Calculated properties

ScNi2In2 (P-3m1) / r²SCAN+rVV10 / ΔE_f: -0.4 eV/atom